Compound  Space group  Theory  B0 [GPa]  experimental value
SrZrSe3 (strontium zirconium selenide)  Pnma  r2SCAN+rVV10  52  -
NaC10NF14  P-1  r2SCAN+rVV10  16  -
VSb (vanadium monoantimonide)  Pnma  r²SCAN  81  -
YSc4Zr  Amm2  r²SCAN  57  -
Sc2TeSe  P63/mmc  r²SCAN  79  -
Ti-Ir-Pd compound Ti3Ir2Pd  P4/mmm  r²SCAN  206  -
TaMnGe  P-62m  r²SCAN  160  -
PtSi (platinum monosilicide)  P6_3/mmc  r²SCAN  198  -
La-Mg-Ag compound LaMg10Ag2  Fmmm  r²SCAN  47  -
Li5Pt2H9  I4/mcm  r²SCAN  40  -
elpasolite CeKCs2F6  -  r2SCAN+U  32  -
strontium bismuth nitride Sr9Bi3N2  P-3m1  r2SCAN+rVV10  36  -
hafnium zirconium manganese telluride Hf3Zr3MnTe2  P-62m  r²SCAN  115  -
strontium scandium telluride SrSc2Te4  Cmcm  r2SCAN+rVV10  49  -
γ′-vanadia  -  r²SCAN  30  V2O5 (Pmmn): bulk modulus 50 GPa
Mn-Fe-Ni-Sn compound MnFeNiSn  F-43m  r²SCAN  144  -
palladium copper germanide Pd4Cu3Ge2  C2/m  r²SCAN  165  -
C13H11NSSe  P-1  r2SCAN+rVV10  12  -
CuPdF4  P21/c  r²SCAN  43  -
Ga4Sb2O9  Pbam  r²SCAN  108  -
silver zinc fluoride Ag7ZnF12  R-3  r²SCAN  22  -
zinc scandium indium sulfide ZnScInS4  Imma  r²SCAN  80  -
CaHPO4 (dibasic calcium phosphate)  P1  r²SCAN  80  -
AlScCO  R-3m  r²SCAN  185  -